Simulation summary

Mn$_{3}$Co [Cmcm] was studied in r2SCAN, where its (ρλ)_max (worst transport axis) equals 33.1 ×10⁻¹⁶ Ω m² and its degree of spin polarization of the current equals 47 %.

BaCoP [P4/nmm] was studied in r2SCAN+rVV10, where its (ρλ)_max (worst transport axis) equals 57.5 ×10⁻¹⁶ Ω m².

Within r2SCAN+rVV10, LiCl2F8 [C2/c] is found to have a (ρλ)_max (worst transport axis) of 143 ×10⁻¹⁶ Ω m² and a degree of spin polarization of the current of -100 %.

Within r2SCAN, CaIr2Al2 [P4/nmm] is found to have a (ρλ)_max (worst transport axis) of 47.1 ×10⁻¹⁶ Ω m².

Within r2SCAN, Fe$_{4}$Rh [C2/m] is found to have a (ρλ)_max (worst transport axis) of 11.3 ×10⁻¹⁶ Ω m² and a degree of spin polarization of the current of 55 %.

Within r2SCAN, CuRhIrS4 [Imma] is found to have a (ρλ)_max (worst transport axis) of 31.3 ×10⁻¹⁶ Ω m².

La$_{2}$Pd$_{3}$PtSn$_{4}$ [P-4m2] was studied in r2SCAN, where its (ρλ)_max (worst transport axis) equals 20.9 ×10⁻¹⁶ Ω m².

Within r2SCAN, SrLaAuSi3 [Fmmm] is found to have a (ρλ)_max (worst transport axis) of 37.8 ×10⁻¹⁶ Ω m².

NiRhS4 [P21/c] was studied in r2SCAN, where its (ρλ)_max (worst transport axis) equals 43.4 ×10⁻¹⁶ Ω m².

BaSn$_{6}$Te$_{8}$ [P-3] was studied in r2SCAN+rVV10, where its (ρλ)_max (worst transport axis) equals 76.6 ×10⁻¹⁶ Ω m².

Y$_{6}$InAs$_{2}$Te$_{3}$ [C2/m] was studied in r2SCAN+rVV10, where its (ρλ)_max (worst transport axis) equals 44.2 ×10⁻¹⁶ Ω m².

Y$_{3}$Zr$_{3}$TaN$_{8}$ [R-3m] was studied in r2SCAN, where its (ρλ)_max (worst transport axis) equals 20.4 ×10⁻¹⁶ Ω m².

Within r2SCAN, NiAl$_{4}$ [C2/c] is found to have a (ρλ)_max (worst transport axis) of 23.1 ×10⁻¹⁶ Ω m².

Within r2SCAN, CaCoSi3 [Cmmm] is found to have a (ρλ)_max (worst transport axis) of 24.7 ×10⁻¹⁶ Ω m².

Within r2SCAN, Ca2Ir3In9 [Cmcm] is found to have a (ρλ)_max (worst transport axis) of 35.1 ×10⁻¹⁶ Ω m².

Within r2SCAN, CaZn4Al2 [I4/mmm] is found to have a (ρλ)_max (worst transport axis) of 10.9 ×10⁻¹⁶ Ω m².

Within r2SCAN, Pt$_{2}$CoAl [I4/mmm] is found to have a (ρλ)_max (worst transport axis) of 20.2 ×10⁻¹⁶ Ω m² and a degree of spin polarization of the current of 65 %.

Within r2SCAN, Sc$_{4}$InSbO [Cmcm] is found to have a (ρλ)_max (worst transport axis) of 37.3 ×10⁻¹⁶ Ω m² and a degree of spin polarization of the current of 26 %.

Within r2SCAN, Ac$_{2}$Au$_{3}$Al$_{4}$Sn [P-4m2] is found to have a (ρλ)_max (worst transport axis) of 41.1 ×10⁻¹⁶ Ω m².

Within r2SCAN, PtCu [P-6m2] is found to have a (ρλ)_max (worst transport axis) of 13.9 ×10⁻¹⁶ Ω m².

Within r2SCAN+rVV10, Yb$_{3}$P$_{2}$S$_{8}$ [P-3m1] is found to have a (ρλ)_max (worst transport axis) of 194 ×10⁻¹⁶ Ω m².

Within r2SCAN, ScPdSb [P63mc] is found to have a (ρλ)_max (worst transport axis) of 210 ×10⁻¹⁶ Ω m².

Within r2SCAN, TiRh$_{4}$Al$_{5}$ [P4/mmm] is found to have a (ρλ)_max (worst transport axis) of 32.1 ×10⁻¹⁶ Ω m².

Within r2SCAN, BaCa3Zn4 [P4/mmm] is found to have a (ρλ)_max (worst transport axis) of 15.7 ×10⁻¹⁶ Ω m².